rev-vdW-DF2 run on adsorbed CH3O on Ru(10-15) bearing 1.2 preadsorbed 2,3-dimethylbutadiene (dmbd) molecules per nm², 1.69 nm² cell, dmbd: 2,3-dimethylbutadiene finished: shortest bond from adsorbate O to surface Ru = 2.08 Å, C-H bond length within the adsorbate = 1.10 Å, C-O bond length within the adsorbate = 1.43 Å